DFT results

[r2SCAN+rVV10] perovskite CaZrO3, (110) film at 0% biaxial strain, space group P-1 (remark: not checked against measurements): strain energy relative to the stress-free cell = 10.6 meV per formula unit, mean in-plane stress (positive if tensile) = -0.3 GPa
[PBEsol ΔSCF on r2SCAN+rVV10 geometries] dried amorphous SiO2, with strained, exposed Si and 1.4 free OH per nm², C atom (in C8H11O2Si; bonded to 3 H and O; one of 2 alike) of reacted SiPh(OMe)3 (split into C8H11O2Si (on O) and CH3O (on Si)), coverage 0.69 per nm² (remark: not checked against measurements; one small patch, and a learned potential made the glass; the surface is metastable, as it has a lower form; other products may be lower): core-level C 1s binding-energy shift (relative to C bonded to 3 H and O in gaseous SiPh(OMe)3) = -0.87 eV
[r2SCAN] polar orthorhombic (Pca21) ZrO2 with Ti on 6.25% of the cation sites, (111) film at -1% biaxial strain, one quasi-random Zr30Ti2O64 cell, uniform polarization reversal with oxygen crossing the cation planes, through Pbcm (remark: the same calculation in r2SCAN+rVV10 missed its lab check; real films switch at far lower fields): intrinsic coercive field from the path's steepest slope (forward) = 13.3 MV/cm, intrinsic coercive field from the path's steepest slope (backward) = 13.3 MV/cm
[transition-state theory on r2SCAN+rVV10] amorphous Al2O3 surface with an OH density of 7.2 nm⁻², bis(cyclopentadienyl)dihydridomolybdenum adsorbed on a full inhibitor layer of acetic acid (bound by AcOH + OH* → C2H3O2* + H2O; 5.4 per nm²), less one molecule per cell,, 1.11 nm² cell, gas at 10 Pa (remark: not checked against measurements; one patch of a glass that a learned potential made; the reference layer relaxed to a lower form; the slab has a lower form; with estimated vibrations): log10 of the equilibrium fractional coverage by the intact molecule, ignoring reactions (250 °C) = -6.3
[r2SCAN] InGaZnO4 in the amorphous phase, Zn atom (bonded to 4 O; 3.89 Å from the defect) at an O vacancy holding one H (charge -1; as H on metal; the missing O was bonded to 1 Ga and 3 Zn; nearest metals Zn at 1.8 Å, Zn at 1.9 Å, Zn at 2.0 Å, Ga at 3.0 Å and In at 3.3 Å) (remark: not checked against measurements; a learned potential made the glass; it may ionize in a larger cell; metals trap two of the electrons, and in HSE06 such forms are almost never as stable as charge +1; without the cell's charged background, about 0.2 eV higher per unit of positive charge; with the core hole its sign may differ): initial-state Zn 1s binding-energy shift (relative to its element's mean in the defect-free film) = -0.45 eV, initial-state Zn 1s binding-energy shift (relative to the same atom without the defect) = -0.14 eV
[LDA] TiO2 (anatase, 8 f.u.) with Y on 1 of the Ti sites and 1 Li in interstitial positions, lowest arrangement found, stress-free, space group Cm, the ideal anatase cell's axes a ≤ b, single domain at 0 K and fixed strain (remark: the same calculation in r2SCAN+rVV10 missed its lab check; functionals give different space groups; the cell is polar, so this may be a frozen ferroelectric's response): permittivity between fields of ±1 MV/cm (along b) = 89.2, polarization induced by 1 MV/cm (along b) = 7.81 μC/cm², energy density stored at 1 MV/cm (along b) = 3.15 J/cm³
[detailed balance with unit sticking on r2SCAN+rVV10//rev-vdW-DF2] AlF adsorbed on Ir(111) (remark: the same calculation in rev-vdW-DF2 missed its lab check on binding energies): log10 of the desorption rate constant in s⁻¹ (200 °C) = -26.1, log10 of the desorption rate constant in s⁻¹ (300 °C) = -18.8, log10 of the desorption rate constant in s⁻¹ (400 °C) = -13.7
[CCSD(T) with measured sublimation enthalpies] reaction Ru(dmbd)(CO)3(g) + 17/2 O2(g) → Ru(s) + 6 CO2(g) + 3 CO(g) + 5 H2O(g), dmbd: 2,3-dimethylbutadiene: reaction enthalpy at 298 K = -35.91 eV
[r2SCAN+rVV10] perovskite-type SrTiO3 in which barium replaces 1 of the strontium atoms in 4 formula units, (001) film at -1% biaxial strain, space group P4mm (remark: not checked against measurements; for one orientation of the dopants): share of O in the valence band edge = 0.99, share of Ti in the conduction band edge = 0.95
[ωB97X-D3(BJ)] gas-phase reaction MoOCl4 + HOSiH2OSiH2OH → MoO(OSiH2OSiH2OH)Cl3 + HCl, second reactant: a molecular model of a pair of neighbouring silanols; surface modeled: silica: activation entropy at 298 K and 1 bar (from separated reactants, singlet path) = -194.7 J/(mol K), zero-point contribution to the activation enthalpy (from separated reactants, singlet path) = -8.2 kJ/mol
[PBEsol] polar orthorhombic (Pca21) Hf0.5Zr0.5O2 with Ni on 6.25% of the cation sites and compensating vacancies on 3.12% of the O sites, stress-free, one quasi-random Hf15Zr15Ni2O62 cell, lowest unconstrained path found for polarization reversal in 32 formula units (remark: not checked against measurements; a structure wasn't relaxed in its final electronic state; an electronic state is unsure): switching barrier = 22.1 meV per formula unit
[transition-state theory on optB88-vdW//r2SCAN+rVV10 (no better than guessing on published processes)] TiN(111) having a complete layer of O at the next N positions with H on one O in three, as against amorphous SiO2 with 4.1 OH/nm², initial uptake of MoCl5 after the inhibitor butylphosphonic acid (100 Pa; a layer with a one-molecule gap in each cell wherever it stays), precursor at 10 Pa (remark: r2SCAN+rVV10 missed its lab check on sticking probabilities; first steps on ideal surfaces, not a film's selectivity; one patch of a glass that a learned potential made; the slab has a lower form; this approach missed its lab check on selectivity; uptake on oxidised TiN is rough): log10 of the uptake rate on oxidised TiN over that on SiO2 (250 °C) = 0.0, log10 of the uptake rate on oxidised TiN over that on SiO2 (400 °C) = 0.0, log10 of the uptake rate on oxidised TiN over that on SiO2 (550 °C) = 0.0
[r2SCAN] β-N4Si3, Ge_N, charge -1, on the N site with 3 Si at 1.73 to 1.74 Å (remark: such values missed their lab check; the frozen core may make Si's shifts 10 to 20% too large): initial-state Si 2p binding-energy shift from the perfect crystal (one atom 1.9 Å from the defect's centre) = -1.38 eV, initial-state Si 2p binding-energy shift from the perfect crystal (one atom 2.0 Å from the defect's centre, the lower in value of 2 sorts there) = -1.38 eV, initial-state Si 2p binding-energy shift from the perfect crystal (one atom 2.0 Å from the defect's centre, the higher in value of 2 sorts there) = -1.19 eV, initial-state Si 2p binding-energy shift from the perfect crystal (one atom 3.0 Å from the defect's centre) = -0.33 eV, initial-state Si 2p binding-energy shift from the perfect crystal (one atom 3.6 Å from the defect's centre) = -0.27 eV, initial-state Si 2p binding-energy shift from the perfect crystal (one atom 4.3 Å from the defect's centre) = -0.64 eV
[RPBE + Boltzmann transport] monoclinic AlAu in #11 (remark: the same calculation in r2SCAN missed its lab check): phonon-limited resistivity at 295 K (xx, along a) = 18.7 μΩ cm, phonon-limited resistivity at 295 K (yy, along b) = 14.7 μΩ cm, phonon-limited resistivity at 295 K (zz) = 8.23 μΩ cm, phonon-limited resistivity at 295 K (xz) = 0.947 μΩ cm, phonon-limited resistivity at 295 K (averaged over directions) = 12.3 μΩ cm
[HSE06] zincblende AsGa, Pt_Ga, charge -1 (remark: rough, as its electronic state depends on the k-points): distance from Pt to As (the 4 nearest As) = 2.42 Å
[transition-state theory on r2SCAN+rVV10] bare Cu(111) surface, reaction [C2H5O]* + HfCl4 → Cl* + [C2H5O]HfCl3 at a full inhibitor layer of ethanol (bound by EtOH → C2H5O* + ½ H2; 4.7 per nm²), 1.48 nm² cell, gas at 10 Pa (remark: not checked against measurements; a lower path may exist; from a constrained structure, not a true saddle; the top may be a constrained point on the way into the layer; with estimated vibrations): log10 of the net rate per site in s⁻¹, ignoring competing reactions (150 °C) = 0.2, log10 of the net rate per site in s⁻¹, ignoring competing reactions (250 °C) = 0.3, log10 of the net rate per site in s⁻¹, ignoring competing reactions (350 °C) = 0.4
[r2SCAN] non-crystalline In–Ga–Zn oxide with [In]:[Ga]:[Zn] = 3:1:1, O atom (bonded to 2 In, 1 Ga and 1 Zn; 2.59 Å from the defect) at an O vacancy holding one H (charge -1; as H on metal; the missing O was bonded to 3 In and 1 Ga; nearest metals Ga at 1.7 Å, In at 2.4 Å, In at 2.6 Å, In at 2.9 Å and In at 3.4 Å) (remark: such values missed their lab check; a learned potential made the glass; it may ionize in a larger cell; metals trap two of the electrons, and in HSE06 such forms are almost never as stable as charge +1; includes a lasting rearrangement of the glass): quadrupole coupling C_Q of ¹⁷O = 2.16 MHz, field-gradient asymmetry η = 0.44
[HSE06 (partly with r2SCAN force constants) + T-matrix and Boltzmann transport] zinc-blende InP in F-43m, Si on In's site, charge +1, no free-carrier scattering, 1e20 defects/cm³, 300 K, relaxation-time approximation (remark: the same calculation in r2SCAN missed its lab check on dopants that give free carriers; the defect's scattering is probably a little low): phonon frequency (below which 50% of the heat is carried) = 1.3 THz, phonon mean free path (below which 50% of the heat is carried) = 590 nm
[HSE06] a Ga dangling bond (backed by two As and one O) near the interface of Al2O3 on Ga-terminated GaAs(001), 0.8 Å into the GaAs from interface 1, the upper cation-terminated (001) face of GaAs against Al2O3, total charge +1, reaction: Ga-H + H in a bond of the channel → bare Ga + H2 (remark: one path at one site in one model; the bonds that change differ from those named; the reactants have a lower arrangement; not checked against measurements): energy of the initial state relative to the neutral dangling bond alone, H2 in the gas and a hole at the valence edge of GaAs = -0.61 eV
[HSE06] interstitial F in amorphous In-Ga-Zn oxide (In:Ga:Zn = 10:1:1), at a site where it rests at charge -1 as a fluoride ion, with F bonded to In at 2.07 Å, In at 2.21 Å, Fermi level at the conduction band minimum, against ½F2 (remark: a learned potential made the glass; not checked against measurements; one site in one model): formation energy (charge -1) = -2.99 eV
[rev-vdW-DF2 on r2SCAN+rVV10 geometries] fluorinated silicate glass (SiOF) containing 7 at.% F (Si36F8O68 cell), reaction Si-F + H2O → Si-OH + HF of one molecule with one Si-F bond, at one 1.58 Å bond picked for a low product, with the attacked Si bonded to 1 F and 3 O, and the leaving F to 1 Si (remark: the same calculation in r2SCAN+rVV10 missed its lab check on reaction energies; the glass is a bond-switching model): reaction energy (from the free gas and the empty glass, with the by-product removed to the gas, negative if favourable) = 0.21 eV
[optB88-vdW//r2SCAN+rVV10] bare Mo(110) surface, reaction [C4H9S]* + Mo(C6H6)2 → [C4H9S]Mo(C6H6)* + C6H6 at a full inhibitor layer of butanethiol (bound by BuSH → C4H9S* + ½ H2; 5.9 per nm²), 1.54 nm² cell (remark: not checked against measurements; a structure isn't fully relaxed; from a constrained structure, not a true saddle): transition-state energy (relative to the separated reactants) = 6.59 eV, activation barrier (from the adsorbed state) = 6.98 eV
[HSE06] nitrogen substituting for oxygen in amorphous In2O3, at an O site originally bonded to In at 2.09 Å, In at 2.14 Å, In at 2.17 Å (remark: a learned potential made the glass; not checked against measurements, and a related check on crystals missed; one site in one model): reaction energy of filling the O vacancy (negative if favourable) (from ½N2, charge +2 when empty and -1 when filled, Fermi level at the conduction band minimum) = 3.22 eV
[r2SCAN+rVV10] Al/Ta co-substituted rutile TiO2 (1 Al and 1 Ta per 8 f.u., each replacing one Ti), lowest arrangement found, (110) film clamped to the lattice of RuO2, space group Cm, the ideal rutile cell's axes a ≤ b (remark: not checked against measurements; for one orientation of the dopants; undoped rutile TiO2 comes out much too soft; includes local shifts around the defects): mean polar displacement of Ti along a = 0.044 Å, mean polar displacement of Ti along b = 0.044 Å, mean polar displacement of Ti along c = 0.068 Å